Calculated properties

| Compound | Space group | Case | Functional | Remark | Result |
|---|---|---|---|---|---|
| InGaZnO4 (IGZO) | P2/m, #10 | tungsten on the gallium site, Ga and Zn ordered in rows, charge +2, spin 1/2, about Cs symmetry, nucleus: O with 1 W at 1.86 Å and 2 Zn at 2.06 Å, 1.86 Å from the atom with the most spin | PBEsol on HSE06 geometries | sensitive to the k-mesh | a_iso(¹⁷O) -5.67 MHz; anisotropic ¹⁷O hyperfine coupling constant b (A∥ = a + 2b) -9.36 MHz; e²qQ/h for ¹⁷O 3.99 MHz; atomic spin population (Voronoi partitioning) 0.064 electrons |
| periclase (magnesium oxide) | - | fluorine on the oxygen site adjacent to a magnesium-site vacancy, charge +1, spin 1, about Cs symmetry, nucleus: O with 6 Mg at 2.05 to 2.14 Å, 5.91 Å from the atom with the most spin | DD-PBE0 on HSE06 geometries | HSE06, which gave the structure, may spread the hole too far | a_iso(¹⁷O) -1.05 MHz; anisotropic ¹⁷O hyperfine coupling constant b (A∥ = a + 2b) -2.23 MHz; e²qQ/h for ¹⁷O -0.66 MHz; atomic spin population (Voronoi partitioning) 0.023 electrons |
| alpha-Al2O3 | R-3c | Au on Al's site, charge +1, spin 1/2, about C1 symmetry, nucleus: O with 3 Al at 1.84 to 2.00 Å and 1 Au at 2.16 Å, 2.16 Å from the atom with the most spin | r2SCAN on HSE06 geometries | in a test radical the isotropic part was over 25% off the all-electron value | a_iso(¹⁷O) -83.4 MHz; anisotropic ¹⁷O hyperfine coupling constant b (A∥ = a + 2b) -39.0 MHz |
| monoclinic zirconium dioxide | P2_1/c, #14 | ruthenium on the zirconium site, charge -3, spin 1/2, about C1 symmetry, nucleus: O with 3 Zr at 2.07 to 2.16 Å, 2.99 Å from the atom with the most spin | r2SCAN on HSE06 geometries | this charge is never the stable one; in a test radical the isotropic part was over 25% off the all-electron value | a_iso(¹⁷O) -20.5 MHz; anisotropic ¹⁷O hyperfine coupling constant b (A∥ = a + 2b) -3.71 MHz |
| ordered Hf0.5Zr0.5O2 | Pc, #7 | lanthanum on the hafnium site adjacent to scandium on the hafnium site, polar orthorhombic phase, Hf and Zr in alternate (001) planes, charge -1, spin 1/2, about C1 symmetry, nucleus: O with 1 O at 2.08 Å, 1 Zr at 2.09 Å, 1 Sc at 2.10 Å and 1 La at 2.31 Å, with the most spin | r2SCAN on HSE06 geometries | this charge is never the stable one; in a test radical the isotropic part was over 25% off the all-electron value | a_iso(¹⁷O) -87.5 MHz; anisotropic ¹⁷O hyperfine coupling constant b (A∥ = a + 2b) -81.7 MHz |
| o-hafnia | Pca2_1, #29 | aluminum on the hafnium site adjacent to nitrogen on the oxygen site, charge -1, spin 1/2, on the O site with 3 Hf at a mean 2.10 Å, about C1 symmetry, nucleus: O with 3 Hf at 2.04 to 2.14 Å, 2.88 Å from the atom with the most spin | hybrid DFT (HSE06) | the electron may be partly the host's own | a_iso(¹⁷O) -7.78 MHz; anisotropic ¹⁷O hyperfine coupling constant b (A∥ = a + 2b) -3.23 MHz; e²qQ/h for ¹⁷O 1.94 MHz; nuclear quadrupole coupling asymmetry η 0.76; atomic spin population (Voronoi partitioning) 0.018 electrons; N_s↑ − N_s↓ in the atom's PAW sphere 0.001 electrons |
| hexagonal lanthana | - | cobalt on the lanthanum site, charge +3, spin 5/2, about Cs symmetry, nucleus: O with 1 Co at 1.80 Å and 3 La at 2.59 to 2.75 Å, 1.8 Å from the atom with the most spin, mean of 2 alike | DD-PBE0 on HSE06 geometries | a lower, rearranged state exists | a_iso(¹⁷O) -13.6 MHz; anisotropic ¹⁷O hyperfine coupling constant b (A∥ = a + 2b) 2.33 MHz; e²qQ/h for ¹⁷O 2.09 MHz; atomic spin population (Voronoi partitioning) 0.441 electrons |
| alpha-quartz SiO2 | P3221 | Zr on Si's site next to interstitial Cu, charge +2, spin 1/2, about C1 symmetry, nucleus: O with 2 Si at 1.68 Å and 1 Cu at 1.92 Å, 1.92 Å from the atom with the most spin | r2SCAN on HSE06 geometries | in a test radical the isotropic part was over 25% off the all-electron value | a_iso(¹⁷O) -31.4 MHz; anisotropic ¹⁷O hyperfine coupling constant b (A∥ = a + 2b) -10.5 MHz |
| β-gallium(III) oxide | C2/m, #12 | lithium on the gallium site adjacent to an oxygen-site vacancy, charge -1, spin 1/2, on the O site with 3 Ga at a mean 1.91 Å and the Ga site with 6 O at a mean 2.00 Å, about C1 symmetry, nucleus: O with 3 Ga at 1.85 to 1.91 Å, 3.45 Å from the atom with the most spin | PBEsol on HSE06 geometries | this charge is never the stable one | a_iso(¹⁷O) -15.3 MHz; anisotropic ¹⁷O hyperfine coupling constant b (A∥ = a + 2b) -2.15 MHz; e²qQ/h for ¹⁷O 6.81 MHz; atomic spin population (Voronoi partitioning) 0.019 electrons |
| cubic Y2O3 | Ia-3 | F on O's site next to F on O's site, charge -1, spin 1/2, about C1 symmetry, nucleus: O with 4 Y at 2.22 to 2.29 Å, 4.06 Å from the atom with the most spin | r2SCAN on HSE06 geometries | in a test radical the isotropic part was over 25% off the all-electron value | a_iso(¹⁷O) -14.5 MHz; anisotropic ¹⁷O hyperfine coupling constant b (A∥ = a + 2b) -3.52 MHz |
| bixbyite indium(III) oxide | - | osmium on the indium site, charge +2, spin 3/2, on the In site with 6 O at a mean 2.18 Å, about S6 symmetry, nucleus: O with 1 Os at 1.97 Å and 3 In at 2.24 to 2.33 Å, 1.97 Å from the atom with the most spin, mean of 6 alike | r2SCAN on HSE06 geometries | in a test radical the isotropic part was over 25% off the all-electron value | a_iso(¹⁷O) -5.60 MHz; anisotropic ¹⁷O hyperfine coupling constant b (A∥ = a + 2b) 2.76 MHz |